Calculated properties

hexagonal Nb₂Mo₂Fe₃ [P6/mmm, #191] / DFT-PBE / largest atomic moment: 1.30 μB / magnetisation: 0.00 T / size of the spin polarisation at Fermi level: 0.0 % / lead of parallel spins over the best other order: -2 meV per magnetic atom
monoclinic K₂LiNbO₄ [Pc, #7] / DFT-r2SCAN / magnetic moment: 0.00 μB/atom